## monoclinic SnSi11 in Cm, -2.25% strain along [001], no Poisson relaxation
GFN1-xTB (tight binding) results
hole mass (harmonic mean over directions): 0.267 m_e
energy relative to the unstrained cell: 5.577 meV/atom
uniaxial stress, positive in tension: -3.571 GPa

## orthorhombic ZrNbTa2Si4 in Pmmm
DFT-r2SCAN results
remark: doubtful: it includes the strain energy of another functional's geometry
formation energy: -0.30 eV/atom

## tetragonal CaBiS2F in P4/nmm, cell parameters taken from SrBiS2F
rev-vdW-DF2 results
remark: doubtful: the k-points may have missed a band edge, or a crossing of bands
calculated smallest direct gap: 0.883 eV

## orthorhombic lutetium chromite (LuCrO3) in Pnma, under an applied pressure of 6 GPa
DFT-PBEsol results
remark: not the ground state
net magnetic moment: 0.60 μB/atom

## monoclinic MnCr2CoB2 in Cm
DFT-PBE results
remark: doubtful: it includes the strain energy of another functional's geometry
formation energy: -0.33 eV/atom

## orthorhombic TaNbN2 in Imm2
DFT-PBE results
transverse speed of sound in a polycrystal: 4.606 km/s
elastic Debye temperature: 682.2 K

## rhombohedral Mo3Cr3Ge2 in R32
DFT-PBEsol results
density: 9.202 g/cm³
mean distance to the nearest neighbour: 2.426 Å
lattice constant a: 6.707 Å
lattice constant c: 8.187 Å
mean distance from the Ge site to its 12 nearest neighbours: 2.649 Å

## shandite Co3Sn2S2, ferromagnetic
DFT-PBE results
remark: doubtful: it includes the strain energy of another functional's geometry
formation energy: -0.25 eV/atom

## Cd4S3Se in P3m1
DFT-PBE results
volume: 27.2 Å³/atom

## InBNP in P3m1
PBE+D3 results
bulk modulus: 130 GPa

## YAl3B2N6 in Cm
PET-MAD-S 1.6 (machine-learned potential) results
formation energy: -1.05 eV/atom

## MgBi2O6 in P42/mnm
DFT-PBEsol results
volume: 12.8 Å³/atom

## orthorhombic PdAuPb8 in C222
PET-OMAD-S (machine-learned potential) results
volume: 27.8 Å³/atom

## hexagonal SnSTe in P-6m2, cell parameters taken from WSTe
HSEsol results
calculated band gap: 0.00 eV

## hafnium(IV) selenide (HfSe2), two-dimensional (2D) nanosheet
DFT-r2SCAN results
mean distance to the nearest neighbour: 2.670 Å
height between the outermost atoms: 3.096 Å
lattice constant a: 3.768 Å
mean distance from the Hf site to its 6 nearest neighbours: 2.670 Å

## Sn2Ge2SSe3 in Pm, +2.4% uniaxial strain along [100]
rev-vdW-DF2 results
longest distance from Ge to its first shell of neighbours: 2.636 Å
mean transverse strain: -0.683 %